We ran harmonic transition-state theory on RPBE//rev-vdW-DF2 on *NH3 → *NH2 + *H on C6H6*-precovered Mo(110), 1.7 C6H6* nm⁻² (surface cell area 1.75 nm²) (remark: any barrier to entering the layer is left out) and found that its log10 of the reaction probability per collision from the gas (300 °C, if the layer doesn't block it) is -6.1.